Computed values

compound  symmetry  case  functional  remark  result
W<sub>80</sub>P<sub>20</sub> (amorphous)  -  melt-quenched  LDA on PBEsol geometries  a learned potential made the glass  density of states at the Fermi level 0.65 states/(eV atom)
PtAl  No. 198  self-supporting film (orientation (100), thickness 1.22 nm), 10 atomic layers, both faces Al/Pt-terminated and cut 0.92 Å above the next Al/Pt layer  r2SCAN meta-GGA  -  density of states at the Fermi level 0.206 states/(eV atom)
Au  Fm-3m  free-standing 3.06 nm thick (110) film, 21 atomic layers  r2SCAN meta-GGA  -  density of states at the Fermi level 0.292 states/(eV atom)
Ru  No. 194  self-supporting film (orientation (0001), thickness 2.99 nm), 14 atomic layers  PBEsol + non-self-consistent spin-orbit coupling on rescaled r2SCAN geometries  -  density of states at the Fermi level 0.919 states/(eV atom)
IrAl  No. 221  random distribution of Al on the Ir sublattice, 2.8 per 100 lattice sites, or 6% of the Ir sites  LDA on PBEsol geometries  -  density of states at the Fermi level 0.28 states/(eV atom)
Ti<sub>5</sub>Si<sub>3</sub> (amorphous)  -  melt-quenched  r2SCAN on PBEsol geometries  a learned potential made the glass  density of states at the Fermi level 0.78 states/(eV atom); energy above the P63/mcm crystal 0.290 eV/atom
Al3Li  Pm-3m  randomly placed Al atoms on Li sites, 5.8 per 100 lattice sites, or 23% of the Li sites  GGA-PBEsol  -  density of states at the Fermi level 0.36 states/(eV atom)
Ta  No. 229  B atoms dispersed at random in the lattice interstices, 6.0 per 100 lattice sites  GGA-PBEsol  -  density of states at the Fermi level 1.1 states/(eV atom)
W  No. 229  self-supporting film (orientation (100), thickness 3.01 nm), 19 atomic layers  r2SCAN meta-GGA  -  density of states at the Fermi level 0.619 states/(eV atom)
MoSi2  I4/mmm  randomly placed Ge atoms on Si sites, 5.8 per 100 lattice sites, or 9% of the Si sites  r2SCAN on PBEsol geometries  -  density of states at the Fermi level 0.067 states/(eV atom)
NiSi<sub>2</sub>  No. 225  random distribution of C on the Si sublattice, 12.1 per 100 lattice sites, or 18% of the Si sites  r2SCAN on PBEsol geometries  the lattice partly rebuilt itself on relaxing; a cell changed shape, which a film might not allow; not fully relaxed  density of states at the Fermi level 0.26 states/(eV atom)
Ag  No. 225  isolated [111] nanowire with a diameter of 0.98 nm, made, 31 atoms per repeat  PBEsol on rescaled r2SCAN geometries  -  density of states at the Fermi level 0.411 states/(eV atom)
HfN  No. 225  random distribution of Al on the Hf sublattice, 5.8 per 100 lattice sites, or 12% of the Hf sites  r2SCAN on PBEsol geometries  -  density of states at the Fermi level 0.27 states/(eV atom)
Rh  No. 225  self-supporting film (orientation (110), thickness 0.27 nm), 2 atomic layers  PBEsol + non-self-consistent spin-orbit coupling on rescaled r2SCAN geometries  -  density of states at the Fermi level 1.28 states/(eV atom)
Al3Sc  Pm-3m  free-standing 1.02 nm thick (100) film, 5 atomic layers, both faces Al-terminated, with 6 Cl atoms/nm² adsorbed in an ordered layer on the top face  r2SCAN meta-GGA  -  DOS(E<sub>F</sub>) normalised by the number of atoms in the conductor 0.265 states/(eV atom)
TiC  Fm-3m  randomly placed Cl atoms on C sites, 2.9 per 100 lattice sites, or 6% of the C sites  LDA on PBEsol geometries  -  density of states at the Fermi level 0.20 states/(eV atom)